First-principles data

According to MACE-MPA-0 (machine-learned potential), ScYN2 (P4/mmm) has a Hill shear modulus of 142.6 GPa, a VRH-averaged elastic modulus E of 339.8 GPa, an elastic constant C11 of 374.9 GPa, an elastic constant C12 of 79.06 GPa, an elastic constant C13 of 94.12 GPa and an elastic constant C33 of 368.5 GPa.
According to SevenNet-l3i5 (machine-learned potential), rhombohedral AlSc2Y2N5 (R3m) has a Hill shear modulus of 97.82 GPa, a VRH-averaged elastic modulus E of 248.2 GPa, an elastic constant C11 of 302.1 GPa, an elastic constant C12 of 126.3 GPa, an elastic constant C13 of 97.63 GPa and an elastic constant C33 of 363.4 GPa.
At the GFN1-xTB (tight binding) level, tetragonal HfSi4C5 (I-4) shows a Hill shear modulus of 87.84 GPa, a VRH-averaged elastic modulus E of 226.4 GPa, an elastic constant C11 of 270.4 GPa, an elastic constant C12 of 126.0 GPa and an elastic constant C13 of 137.8 GPa.
According to PET-OMat-S (machine-learned potential), BaPb2Sb2 (Cmc21) has a Hill shear modulus of 7.68 GPa and a VRH-averaged elastic modulus E of 21.07 GPa.
At the PET-OMat-S (machine-learned potential) level, WMoN2 (P-3m1) shows a Hill shear modulus of 221.8 GPa, a VRH-averaged elastic modulus E of 549.6 GPa, an elastic constant C11 of 567.0 GPa, an elastic constant C12 of 223.9 GPa, an elastic constant C13 of 216.2 GPa and an elastic constant C33 of 733.0 GPa.
According to PET-OMat-S (machine-learned potential), tetragonal Pt6CoMn (P4/mmm) has a Hill shear modulus of 74.75 GPa, a VRH-averaged elastic modulus E of 199.7 GPa, an elastic constant C11 of 269.0 GPa, an elastic constant C12 of 171.0 GPa, an elastic constant C13 of 168.1 GPa and an elastic constant C33 of 267.1 GPa.
At the r²SCAN level, Ga2AlP2Sb (P3m1) (on the lattice of Ga2AlAs2Sb) shows a Hill shear modulus of 41.28 GPa, a VRH-averaged elastic modulus E of 97.91 GPa, an elastic constant C11 of 111.2 GPa, an elastic constant C12 of 26.18 GPa, an elastic constant C13 of 17.43 GPa and an elastic constant C33 of 123.1 GPa.
At the MACE-MPA-0 (machine-learned potential) level, rhombohedral ordered RuSn0.25Si0.75 (R3) shows a Hill shear modulus of 92.12 GPa, a VRH-averaged elastic modulus E of 232.7 GPa, an elastic constant C11 of 321.5 GPa, an elastic constant C12 of 118.3 GPa, an elastic constant C13 of 84.89 GPa and an elastic constant C33 of 264.9 GPa.
At the PET-OMAD-S (machine-learned potential) level, trigonal Zn2MgN2 (P-3m1) shows a Hill shear modulus of 60.83 GPa, a VRH-averaged elastic modulus E of 159.1 GPa, an elastic constant C11 of 254.1 GPa, an elastic constant C12 of 105.7 GPa, an elastic constant C13 of 88.30 GPa and an elastic constant C33 of 186.8 GPa.
At the GGA-PBEsol level, rhombohedral AlScY2N4 (R3m) shows a Hill shear modulus of 113.6 GPa, a VRH-averaged elastic modulus E of 284.7 GPa, an elastic constant C11 of 341.8 GPa, an elastic constant C12 of 130.7 GPa and an elastic constant C13 of 97.08 GPa.
At the CHGNet 0.3.0 (machine-learned potential) level, cubic In3Mg (Pm-3m) shows a Hill shear modulus of 0.84 GPa, a VRH-averaged elastic modulus E of 2.50 GPa, an elastic constant C11 of 28.57 GPa, an elastic constant C12 of 24.48 GPa, an elastic constant C44 of 0.42 GPa and a Hill-averaged Poisson ratio of 0.484.
At the PET-MAD-S 1.6 (machine-learned potential) level, diamond-cubic Ge (Fd-3m) shows a Hill shear modulus of 35.94 GPa, a VRH-averaged elastic modulus E of 89.88 GPa, an elastic constant C11 of 95.33 GPa, an elastic constant C12 of 42.36 GPa, an elastic constant C44 of 44.09 GPa and a Hill-averaged Poisson ratio of 0.250. As measured, it has a shear modulus of 54.8 GPa, a Young's modulus of 128 GPa, a C11 of 129.8 GPa (single crystal, 298 K), a C12 of 49.4 GPa (298 K), a C44 of 66.7 GPa (cubic, single crystal) and a Poisson's ratio of 0.28.